First-principles data

AlMe2(OiPr) adsorbed on bare Si0.5Ge0.5(100), with buckled dimers (p(2×2)), molecular adsorption, coverage 0.82 nm⁻² by r²SCAN+rVV10 (remark: one random arrangement of the alloy; at best metastable, as a reacted form is lower in r2SCAN+rVV10) => shortest adsorbate–surface Al–Ge distance 2.53 Å, shortest adsorbate–surface O–Si distance 1.75 Å, largest Al-O bond length change upon adsorption 0.221 Å, largest C-O bond length change upon adsorption 0.065 Å, largest Al-C bond length change upon adsorption 0.015 Å
AlMe2Cl adsorbed on bare Ge(100), with buckled dimers (p(2×2)), molecular adsorption, coverage 0.78 nm⁻² by r²SCAN+rVV10 (remark: at best metastable, as a reacted form is lower in r2SCAN+rVV10) => shortest adsorbate–surface Al–Ge distance 2.56 Å, shortest adsorbate–surface Cl–Ge distance 2.42 Å, largest Al-Cl bond length change upon adsorption 0.255 Å, largest Al-C bond length change upon adsorption 0.025 Å